Simulation summary

the second transition state in the aqueous cleavage of the Ga-O bond of Ga(OH)2(H2O)-OGa(OH)2(H2O) (a cluster model of Ga2O3) by NH2OH (by its O), 3 further explicit waters, etchant at 1 mol/L, a path on which the metal first binds the new group; at this point: Ga-O breaks
functional: B3LYP-D4/C-PCM
Ga–O_LG distance (LG: leaving group): 2.754 angstrom
modulus of the imaginary frequency ωi: 102 1/cm

1st TS of Ga-O scission in Ga₂O₃ wet etching (etchant H₃PO₄, water solvent, cluster model GaCl₂(H₂O)-OGa(OH)₂(H₂O)), 3 further explicit waters, etchant at 1 mol/L, a path on which the metal first binds the new group; at this point: Ga-O forms
functional: B3LYP-D4/C-PCM
Ga–O_LG distance (LG: leaving group): 1.904 angstrom
modulus of the imaginary frequency ωi: 94 1/cm
length of the partially formed Ga-O bond: 2.546 angstrom
entering group–reaction centre–leaving group angle: 71 deg